## SrIn in No. 63
DFT (r2SCAN) results
mean Bader basin volume V_Bader of Sr: 23.5 Å^3
mean Bader basin volume V_Bader of In: 47.3 Å^3

## RbTlS in No. 156
r²SCAN+rVV10 results
mean Bader basin volume V_Bader of Rb: 29.7 Å^3
mean Bader basin volume V_Bader of Tl: 37.0 Å^3
mean Bader basin volume V_Bader of S: 33.1 Å^3

## Cs3PaPu2Se6 in C2/m
r²SCAN+rVV10 results
mean Bader basin volume V_Bader of Cs: 38.0 Å^3
mean Bader basin volume V_Bader of Pa: 22.1 Å^3
mean Bader basin volume V_Bader of Pu: 23.0 Å^3
mean Bader basin volume V_Bader of Se: 37.2 Å^3

## Sc4AlC2Bi in P-6m2
DFT (r2SCAN) results
mean Bader basin volume V_Bader of Sc: 11.1 Å^3
mean Bader basin volume V_Bader of Al: 32.0 Å^3
mean Bader basin volume V_Bader of C: 18.3 Å^3
mean Bader basin volume V_Bader of Bi: 33.2 Å^3